[DFT (r2SCAN)] GaN:Sn (P6₃mc) with [Sn] = 6.1×10²⁰ cm⁻³ (1.39% of N sites), periodic array of neutral dopants, at the undoped r2SCAN lattice, no spin-orbit coupling (remark: not checked against measurements): calculated mean energy of the lowest minority-spin impurity band in the gap (above the valence band edge) = 1.30 eV, calculated bottom of the lowest minority-spin impurity band in the gap (above the valence band edge) = 1.25 eV, calculated top of the lowest minority-spin impurity band in the gap (above the valence band edge) = 1.32 eV, filling of the lowest minority-spin impurity band in the gap = 100 %, share on Sn of the lowest minority-spin impurity band in the gap = 33 %, share on Sn's neighbors of the lowest minority-spin impurity band in the gap = 23 %